First-principles data

According to PET-OMAD-S (machine-learned potential), Ti4NiPt3Ge4 (space group P-43m) has a transverse sound velocity v<sub>t</sub> of the polycrystalline aggregate of 2.681 km s⁻¹ and a Θ<sub>D</sub> (elastic) of 349.8 K.
According to PBEsol, rhombohedral Rh<sub>2</sub>Cu<sub>3</sub> (space group R-3m) has a transverse sound velocity v<sub>t</sub> of the polycrystalline aggregate of 2.687 km s⁻¹ and a Θ<sub>D</sub> (elastic) of 379.6 K.
According to r²SCAN, In3ScAl2Sb6 (space group Pmm2) has a transverse sound velocity v<sub>t</sub> of the polycrystalline aggregate of 1.976 km s⁻¹ and a Θ<sub>D</sub> (elastic) of 204.9 K.
At the PBEsol level, tetragonal ordered In<sub>0.8</sub>Al<sub>0.2</sub>P (space group I-4m2) shows a transverse sound velocity v<sub>t</sub> of the polycrystalline aggregate of 2.802 km s⁻¹ and a Θ<sub>D</sub> (elastic) of 321.3 K.